Computed values

crystal	functional	remark	result
RbNdSe2(0001)/indium phosphide (111)B stack	r2SCAN+rVV10	-	work of separation 0.763 J/m²; shortest distance across 2.85 Å; interface dipole -3.48 eV
aluminum(110)/BaCu4S3(011) stack	r2SCAN+rVV10	this method failed a lab check: work of separation	work of separation 1.43 J/m²
niobium iron antimonide (110)/indium phosphide (110) heterojunction	r2SCAN+rVV10 with HSE06 band edges	-	valence offset (film less substrate) 0.820 eV; conduction offset (film less substrate) 0.694 eV
I-42d CuBSe2(103) on P63/mmc MoS2(0001)	r2SCAN+rVV10	-	work of separation 0.296 J/m²; shortest distance across 2.30 Å; interface dipole 0.298 eV
cubic tantalum nitride (100)/sodium iodide (100) stack	r2SCAN+rVV10	this method failed a lab check: work of separation	work of separation 0.492 J/m²
zirconium trisulfide (001)/gallium fluoride (01-12) stack	r2SCAN+rVV10	-	work of separation 0.173 J/m²; shortest distance across 2.93 Å; interface dipole -0.139 eV
rubidium selenide (111)/scandium oxysulfide (0001) stack	r2SCAN+rVV10	-	work of separation 0.204 J/m²; shortest distance across 3.10 Å; interface dipole -0.514 eV
HfSSe/PtSeS vdW heterojunction	r2SCAN+rVV10 with HSE06 band edges	this method failed a lab check: barrier for holes	hole barrier from the lower sheet into the upper -0.492 eV